First-principles data

Pd$_2$Zn [Pnma, orthorhombic] by r2SCAN => axial strain ε$_a$ (%) at a volume strain of 1% 0.37, relative change in lattice constant b (%) for a volume expansion of 1% 0.33, percentage lattice strain Δc/c at 1% volume dilatation 0.30
FeVO4 [Cmcm], at 300 K by r²SCAN+U => median MFP of heat-carrying phonons 41 nm, median heat-carrier speed 3.4 km/s, median lifetime of heat-carrying phonons 9.6 ps
CdSb$_2$O$_6$ [P$\bar{3}$1m, trigonal] by r2SCAN => highest infrared-active longitudinal optical mode frequency 698 1/cm
CaCuAs [P6$_3$/mmc, hexagonal], evaluated at temperature T = 600 K by r2SCAN => phonon thermal conductivity (κ$_{ph}$) 2.6 W m⁻¹ K⁻¹, κ$_L$ (isotopically pure) 2.6 W m⁻¹ K⁻¹, lattice thermal conductivity of a polycrystal with 100 nm grains 2.1 W m⁻¹ K⁻¹, lattice thermal diffusivity α$_L$ 1.3 mm²/s, constant-volume heat capacity 2.06 MJ/(m³ K), anharmonic phonon linewidth as a percentage of phonon frequency (weighted by heat capacity) 3.2
ZrTiO4 [P1], electrons by HSE06 + spin-orbit coupling (remark: The electrons are so heavy that they may hop rather than move in bands, which the calculation assumes) => (S²σ/τ)_max at T = 300 K 7.5 ×10¹⁰ W/(m K² s), (S²σ/τ)_max at T = 600 K 9.2 ×10¹⁰ W/(m K² s), (S²σ/τ)_max at T = 900 K 10 ×10¹⁰ W/(m K² s)
NaSr$_3$RuO$_6$ [R$\bar{3}$c, rhombohedral], evaluated at temperature T = 600 K by r2SCAN => 50% thermal conductivity accumulation frequency at 100 nm grain size 75 1/cm, 90% thermal conductivity accumulation frequency at 100 nm grain size 204 1/cm
Ba$_3$TeSe$_2$ [Immm, orthorhombic] by r2SCAN => RMS displacement per Cartesian direction of Se atoms at 0 K 4.8 pm, RMS displacement per Cartesian direction of Se atoms at 300 K 11.2 pm, RMS displacement per Cartesian direction of Te atoms at 0 K 4.1 pm, RMS displacement per Cartesian direction of Te atoms at 300 K 10.8 pm, RMS displacement per Cartesian direction of Ba atoms at 0 K 4.1 pm, RMS displacement per Cartesian direction of Ba atoms at 300 K 10.9 pm
half-Heusler ZrNiGe [F-43m], holes by r²SCAN + spin-orbit coupling (remark: The undoped crystal's own electrons and holes change the coefficient by 10 μV/K or more up to 10¹⁸ per cm³ at 600 K and up to 10¹⁹ at 900 K, and the second set's often at heavier doping and lower temperature too. Those values, of which some even have their sign reversed, hang on the gap, and on giving electrons and holes the same relaxation time. HSE06 gives these bands a gap of 0.82 eV) => Seebeck coefficient at 900 K and a carrier concentration of 1e+18 cm⁻³ -14 μV K⁻¹, Seebeck coefficient at 900 K and a carrier concentration of 1e+19 cm⁻³ 445 μV K⁻¹, Seebeck coefficient at 900 K and a carrier concentration of 1e+20 cm⁻³ 377 μV K⁻¹, Seebeck coefficient at 900 K and a carrier concentration of 1e+21 cm⁻³ 195 μV K⁻¹